DFT results

Calculations on the (100) PbB₂Se₄ surface in I422 (14.8 Å slab) with PBEsol yield an ionization energy of 5.5 eV.

With vdW-DF2, we obtain for Rh at the Ge position (Rh_Ge) in A15 triniobium germanide (with 12.5% rhodium) a density of states within about 0.4 eV of the Fermi level of 1.080 states/eV per atom.

With HLE17, we obtain for the (100) surface of Fe4Pt2Pd3 in C2/m (8.0 Å film) a work function of 4.9 eV.

With r2SCAN, we obtain for the (311) fluorite-type platinum dialuminide surface (14.2 Å slab) a mean distance to the nearest neighbour of 2.506 Å, a distance between the film's outermost nuclei of 13.06 Å and a shortest distance between two atoms of 2.441 Å.

Calculations on the (111) Ca₂RuH₆ surface in Fm-3m (8.2 Å slab) with r2SCAN yield a surface energy of 0.6 J/m2.

Calculations on the (100) TaRh₂Zn surface in I4/mmm (10.2 Å slab) with HISS+SOC (remark: doubtful: it includes the strain energy of another functional's geometry) yield a surface energy of 2.7 J/m2.

Calculations on PbHf₂ZrO₇ in P2₁/m with r2SCAN yield a hole mass (harmonic mean over directions) of 2.183 m_e and an energy of mixing from PbZr3O7 and PbHf3O7 in the P21/m structure of -1.114 meV/atom.

With LDA, we obtain for a two-dimensional (2D) nanosheet of BiSe₂ (bismuth diselenide) in C2/m (3-layer) an electron affinity of 4.3 eV.

Calculations on the neutral H self-interstitial (Hᵢ) in ScAgH₄Cr₂O₁₀ in P-1 (36-atom supercell) with r2SCAN yield a largest shift of a host atom of 0.360 Å.

With r2SCAN, we obtain for Zn at the W position (Zn_W) in HfWSi in Pnma (1 in every 8 substituted) a substitution energy of 1.1 eV.

With HSE06, we obtain for the (110) surface of Pd5Au4Bi in P4/mmm (4.7 Å film) (remark: doubtful) a work function of 5.0 eV.

With HSE06, we obtain for Ge at the Al position (Ge_Al) in AlTaC₂ in P3m1 (1 in every 9 substituted) (remark: doubtful: it includes the strain energy of another functional's geometry) a substitution energy of 2.1 eV.

With PET-MAD-S 1.6 (machine-learned potential), we obtain for Y₂ZnIn in P4/mmm a lowest optical phonon at the zone centre (negative if imaginary) of 96.68 cm⁻¹.

Calculations on Ge at the Ta position (Ge_Ta) (13-fold site) in Ta₂Se in P4/nmm (1 in every 16 substituted) with HSE12s yield a density of states within about 0.4 eV of the Fermi level of 0.407 states/eV per atom.

With rev-vdW-DF2, we obtain for a sheet of HfZr2NbS8 in C2/m (1 layer) a work function of 5.7 eV.

With LDA, we obtain for Sb₂S₂Te in R-3m (remark: doubtful: it includes the strain energy of another functional's geometry) an energy of formation of -0.2 eV/atom.

With PBEsol, we obtain for the (110) surface of TiNbWAl in P4mm (4.6 Å film) a work function of 4.7 eV.

Calculations on Rh at the Be position (Rh_Be) in BeO (beryllium monoxide) in P4₂/mnm (1 in every 16 substituted) with PBEsol (remark: doubtful: two programs disagree under PBEsol) yield a largest spin moment on one atom of 2.026 μB.

With PBEsol, we obtain for MgSc₂Ir in Fm-3m an energy of formation of -0.5 eV/atom.

With MACE-MPA-0+D3(BJ) (machine-learned potential), we obtain for the neutral Li interstitial (Liᵢ) in Ca₃STe₂ in P-3m1 (24-atom supercell, referenced to the pure elements) a defect formation energy of 0.1 eV.

With HISS, we obtain for Rh2Al3 in P-3m1 a calculated band gap of 0.0 eV.

With TASK, we obtain for HfTeSe₄ in C2/m (remark: doubtful) a mean electron mass of 0.19 m_e.

With HSE12+SOC, we obtain for the (10-10) BeZn₂STe₂ surface in P6₃mc (3.5 Å slab) an ionization energy of 5.9 eV.

With mBEEF, we obtain for a (100) slab of La₂Rh₂Bi (roughly 8 angstroms thick, using the ordered phase's crystallographic axes) a density of states within about 0.2 eV of the Fermi level of 0.386 states/eV per atom.

With LC-ωPBE, we obtain for Pb₅SnS₅Se in Pm a calculated widest gap near the Fermi level of 4.230 eV and a calculated gap between filled and empty levels of 4.230 eV.

Calculations on the (010) CaAg₂GeF₈ surface in Cmmm (7.6 Å slab) with HSE06 yield an ionization energy of 7.7 eV.

Calculations on a neutral Te antisite on the Ti site (Te_Ti) in Ti₄SnTe₈ in I-4m2 (26-atom supercell, referenced to the pure elements) with LDA (remark: doubtful: it includes the strain energy of another functional's geometry) yield a defect formation energy of 2.3 eV.

With r²SCAN+D3(BJ), we obtain for OsHBr₄Cl₂ in P-1 a calculated band gap of 0.5 eV.

With BEEF-vdW, we obtain for Nb at the Zn position (Nb_Zn) in chalcopyrite zinc silicon diarsenide (1 in every 10 substituted) a net spin moment of the cell of 1.073 μB and a largest spin moment on one atom of 0.663 μB.

With HSE06, we obtain for a neutral Ga monovacancy (V_Ga) (site 3 of 4) in Ga₈NAs₇ in R3 (32-atom supercell) a calculated gap between filled and empty levels of 0.000 eV.

With r2SCAN, we obtain for IrCoPtAl in P4mm a lattice constant a of 2.803 Å, a lattice constant c of 6.901 Å, a density of 14.50 g/cm³, a mean distance to the nearest neighbour of 2.596 Å and a shortest distance between two atoms of 2.578 Å.

Calculations on La₂FeCoO₆ in R-3 with r2SCAN yield a lattice constant a of 5.489 Å and a lattice constant c of 13.20 Å.